{"compound": "free monolayer of h-BN", "system": "one impact of a neutral 5 eV H atom, incident along the normal, aimed at a point 0.1 Å from the highest B atom, on a line that passes 0.10 Å from B at the top and 1.38 Å from N at the top, slab at 0 K, depths below the host's highest atom, negative above it", "method": "r2SCAN molecular dynamics", "remark": "one trajectory, not a mean", "depth of the impinging particle after 0.3 fs of simulation time [angstrom]": -2.81, "depth of the impinging particle after 2.3 fs of simulation time [angstrom]": -2.18, "depth of the impinging particle after 4.4 fs of simulation time [angstrom]": -1.55, "depth of the impinging particle after 7 fs of simulation time [angstrom]": -0.86, "depth of the impinging particle after 7.4 fs of simulation time [angstrom]": -0.82, "depth of the impinging particle after 10.5 fs of simulation time [angstrom]": -1.38}
{"compound": "Si(100)-(2×1), with one F on each dimer atom", "system": "one impact of a neutral 75 eV Ar atom, incident along the normal, aimed at a point 0.1 Å from the highest atom, which is F, on a line that passes 0.11 Å from F 1.5 Å above the top and 0.60 Å from Si at the top, slab at 0 K, depths below the host's highest atom, negative above it", "method": "r2SCAN molecular dynamics", "remark": "the slab is thin for this impact; one trajectory, not a mean", "depth of the impinging particle after 29.7 fs of simulation time [angstrom]": -1.57, "depth of the impinging particle after 46.6 fs of simulation time [angstrom]": -1.10, "depth of the impinging particle after 103.6 fs of simulation time [angstrom]": -0.33, "depth of the impinging particle after 214.6 fs of simulation time [angstrom]": -1.03, "depth of the impinging particle after 337.6 fs of simulation time [angstrom]": -2.34, "depth of the impinging particle after 409.6 fs of simulation time [angstrom]": -3.10}
{"compound": "GaN(0001) at an Cl coverage of 3/4 relative to the outermost Ga atoms", "system": "one impact of a neutral 25 eV Ar atom, incident along the normal, aimed at a point 0.1 Å from the middle of the widest gap between the top atoms, on a line that passes 0.89 Å from Ga 0.1 Å below the top and 0.96 Å from N 0.7 Å below the top, slab at 0 K, depths below the host's highest atom, negative above it", "method": "r2SCAN molecular dynamics", "remark": "one trajectory, not a mean", "depth of the impinging particle after 1.2 fs of simulation time [angstrom]": -4.77, "depth of the impinging particle after 7.1 fs of simulation time [angstrom]": -4.12, "depth of the impinging particle after 13 fs of simulation time [angstrom]": -3.47, "depth of the impinging particle after 19.1 fs of simulation time [angstrom]": -2.83, "depth of the impinging particle after 25.6 fs of simulation time [angstrom]": -2.18, "depth of the impinging particle after 32.5 fs of simulation time [angstrom]": -1.54}
{"compound": "bare W(110)", "system": "one impact of a neutral 5 eV F atom, incident along the normal, on a line that passes 0.87 Å from W at the top and 0.84 Å from W 2.1 Å below the top, slab at 0 K, depths below the host's highest atom, negative above it", "method": "r2SCAN molecular dynamics", "remark": "one trajectory, not a mean", "depth of the impinging particle after 39 fs of simulation time [angstrom]": -1.50, "depth of the impinging particle after 46 fs of simulation time [angstrom]": -1.75, "depth of the impinging particle after 75.8 fs of simulation time [angstrom]": -2.31, "depth of the impinging particle after 106.2 fs of simulation time [angstrom]": -1.77, "depth of the impinging particle after 138.7 fs of simulation time [angstrom]": -1.59, "depth of the impinging particle after 177.8 fs of simulation time [angstrom]": -3.85}
{"compound": "reconstructed F-terminated amorphous SiO₂", "system": "one impact of a neutral 5 eV O atom, incident along the normal, aimed at a point 0.1 Å from the highest Si atom, on a line that passes 0.89 Å from F 0.8 Å above the top and 0.10 Å from Si 0.4 Å below the top, slab at 0 K, depths below the host's highest atom, negative above it", "method": "r2SCAN molecular dynamics", "remark": "one trajectory, not a mean; a learned potential made the glass", "depth of the impinging particle after 1.2 fs of simulation time [angstrom]": -3.55, "depth of the impinging particle after 9.3 fs of simulation time [angstrom]": -2.92, "depth of the impinging particle after 17.7 fs of simulation time [angstrom]": -2.30, "depth of the impinging particle after 21.9 fs of simulation time [angstrom]": -2.04, "depth of the impinging particle after 30.7 fs of simulation time [angstrom]": -1.64, "depth of the impinging particle after 45 fs of simulation time [angstrom]": -1.15}
{"compound": "restructured bare β-Si₃N₄(0001) surface", "system": "one impact of a neutral 50 eV Ar atom, incident along the normal, aimed at a point 0.1 Å from the middle of the widest gap between the top atoms, on a line that passes 0.24 Å from N 1.7 Å below the top and 1.54 Å from Si 1.9 Å below the top, slab at 0 K, at the moment of the greatest force on the projectile", "method": "r2SCAN molecular dynamics", "remark": "the slab is thin for this impact; one trajectory, not a mean", "depth z of the projectile (z = 0 at the topmost host atom, z > 0 below) [angstrom]": 0.27}
{"compound": "pristine monoclinic HfO₂(1̄11)", "system": "one impact of a neutral 50 eV Kr atom, incident along the normal, aimed at a point 0.1 Å from the highest Hf atom, on a line that passes 1.69 Å from O at the top and 0.10 Å from Hf 0.9 Å below the top, slab at 0 K, depths below the host's highest atom, negative above it", "method": "r2SCAN molecular dynamics", "remark": "one trajectory, not a mean", "depth of the impinging particle after 40.2 fs of simulation time [angstrom]": -0.57, "depth of the impinging particle after 55.8 fs of simulation time [angstrom]": -1.21, "depth of the impinging particle after 70.2 fs of simulation time [angstrom]": -1.86, "depth of the impinging particle after 83.5 fs of simulation time [angstrom]": -2.45}
{"compound": "adsorbate-free Cu(111)", "system": "one impact of a neutral 50 eV Ar atom, incident at 55° from the normal, on a line that passes 1.03 Å from Cu at the top and 1.82 Å from Cu at the top, slab at 0 K, depths below the host's highest atom, negative above it", "method": "r2SCAN molecular dynamics", "remark": "one trajectory, not a mean", "depth of the impinging particle after 26.1 fs of simulation time [angstrom]": -1.62, "depth of the impinging particle after 30.6 fs of simulation time [angstrom]": -1.31, "depth of the impinging particle after 31.6 fs of simulation time [angstrom]": -1.26, "depth of the impinging particle after 45.8 fs of simulation time [angstrom]": -1.32, "depth of the impinging particle after 66 fs of simulation time [angstrom]": -2.29, "depth of the impinging particle after 80.8 fs of simulation time [angstrom]": -3.16}
{"compound": "adsorbate-free Ru(0001)", "system": "one impact of a neutral 25 eV Ar atom, incident along the normal, on a line that passes 0.77 Å from Ru at the top and 1.30 Å from Ru 2.0 Å below the top, slab at 0 K, depths below the host's highest atom, negative above it", "method": "r2SCAN molecular dynamics", "remark": "one trajectory, not a mean", "depth of the impinging particle after 1.2 fs of simulation time [angstrom]": -4.02, "depth of the impinging particle after 7.1 fs of simulation time [angstrom]": -3.37, "depth of the impinging particle after 13 fs of simulation time [angstrom]": -2.72, "depth of the impinging particle after 19 fs of simulation time [angstrom]": -2.07, "depth of the impinging particle after 25.5 fs of simulation time [angstrom]": -1.43, "depth of the impinging particle after 28.6 fs of simulation time [angstrom]": -1.22}
{"compound": "bare amorphous Al₂O₃", "system": "one impact of a neutral 25 eV Ar atom, incident along the normal, on a line that passes 0.83 Å from O 1.5 Å below the top and 1.21 Å from Al 1.9 Å below the top, slab at 0 K, depths below the host's highest atom, negative above it", "method": "r2SCAN molecular dynamics", "remark": "one trajectory, not a mean; a learned potential made the glass", "depth of the impinging particle after 1.2 fs of simulation time [angstrom]": -1.77, "depth of the impinging particle after 7.1 fs of simulation time [angstrom]": -1.12, "depth of the impinging particle after 13.1 fs of simulation time [angstrom]": -0.47, "depth of the impinging particle after 19.7 fs of simulation time [angstrom]": 0.16, "depth of the impinging particle after 21.2 fs of simulation time [angstrom]": 0.29, "depth of the impinging particle after 30.4 fs of simulation time [angstrom]": 0.82}
{"compound": "TiN(100) surface without adsorbates", "system": "one impact of a neutral 5 eV Cl atom, incident along the normal, on a line that passes 1.08 Å from N at the top and 1.12 Å from Ti 0.2 Å below the top, slab at 0 K, depths below the host's highest atom, negative above it", "method": "r2SCAN molecular dynamics", "remark": "one trajectory, not a mean", "depth of the impinging particle after 91.7 fs of simulation time [angstrom]": -2.63, "depth of the impinging particle after 107.9 fs of simulation time [angstrom]": -3.09, "depth of the impinging particle after 128.3 fs of simulation time [angstrom]": -3.54, "depth of the impinging particle after 150.7 fs of simulation time [angstrom]": -3.91, "depth of the impinging particle after 173.1 fs of simulation time [angstrom]": -4.18}